First-principles data

* Ag2TlBSe4 (I-4): HSE calculated band gap 0.91 eV
* Hf2SSe5Zr (Cm): BEEF-vdW atomic volume 27.2 Å³/atom
* HfS6TiZr (P3m1), +1.5% [11-20] uniaxial strain: HSE06+D3(BJ) atomic volume 20.4 Å³/atom
* CN2Ta3 (Amm2): TM density of electronic states g(E) within roughly 0.2 eV on either side of the Fermi level 0.220 states/eV per atom
* F4H2Hg (C2/m), P = 6 GPa: r2SCAN+D3(BJ) lowest Γ-point phonon frequency excluding acoustic modes (imaginary reported as negative) 114.4 1/cm
* Al2InN3 (P3m1): SevenNet-l3i5 (machine-learned potential) atomic volume 12.3 Å³/atom
* BeHgTe3Zn (Imm2): PET-OMat-S (machine-learned potential) bulk modulus 43 GPa
* AlCOSc (R-3m): r²SCAN (remark: without LO-TO splitting) highest Γ-point phonon frequency 759 1/cm
* AgSiZr2 (P4/mmm): GGA-PBEsol second-order elastic constant C44 65.72 GPa, free-carrier plasma energy averaged over all directions 4.686 eV, intraband plasma energy for polarisation parallel to the basal plane 5.339 eV, ħω_p,c 2.974 eV, ρ0λ averaged over transport directions 10.76 10⁻¹⁶ Ω m², product of resistivity and electron mean free path in the ab plane 8.360 10⁻¹⁶ Ω m²
* AlAs4BGa4N2 (Cm): TM (remark: doubtful: it includes the strain energy of another functional's geometry) Ga2AlNAs2–Ga2BNAs2 mixing energy (P3m1 endmembers as reference) 18.27 meV atom⁻¹
* FePdSc2 (P4/mmm): PET-OMat-S (machine-learned potential) largest normal-mode wavenumber at the simulation cell's Brillouin-zone center 314.4 1/cm
* Br4Cl2CsLiSn (C2): DD-RSH-CAM calculated band gap 5.33 eV
* Cu2Ga2LaSc (P-3m1), P = 3 GPa: r2SCAN+SOC calculated band gap 0.00 eV
* Ag2Bi2O2SSe (P4mm): r2SCAN+D3(BJ) lattice parameter a 3.948 Å, c-axis lattice parameter 9.293 Å, D_calc 8.903 g/cm³, average nearest-neighbor distance ⟨dNN⟩ 2.509 Å
* Co2HfZnZr (Imm2): MACE-MPA-0 (machine-learned potential) atomic volume 15.7 Å³/atom
* ordered Sn0.5Si0.5O2 (Cmmm): HSE calculated lowest direct bandgap 4.231 eV
* MgPtNiAl (F-43m): r²SCAN atomic volume 13.7 Å³/atom
* CuIn4Pd (P4/mmm): r²SCAN (remark: doubtful) density of electronic states g(E) within roughly 0.2 eV on either side of the Fermi level 0.317 states/eV per atom
* NaAsF6 (R-3): PBEsol+D3(BJ) CBM effective mass 1.01 mₑ
* Pb5SnTe6 (C2/m), (100) plane strained biaxially by +1.5%: GGA-PBEsol (remark: without LO-TO splitting) highest Γ-point phonon frequency 105 1/cm
* ordered W0.5Mo0.5Rh (I4/mmm): PET-OMAD-S (machine-learned potential) ΔEf -0.17 eV/atom
* CrFe2Pd2 (I4/mmm): HISS (remark: doubtful: the cell isn't fully relaxed) density of electronic states g(E) within roughly 0.2 eV on either side of the Fermi level 0.400 states/eV per atom, DOS spin polarization near EF -34.94 %, maximum spin magnetic moment on a single atom 4.140 μB
* C11b Ni2Ta: TASK calculated band gap 0.00 eV
* HfW2NbSi4 (Pmm2): r²SCAN density of electronic states g(E) within roughly 0.2 eV on either side of the Fermi level 0.484 states/eV per atom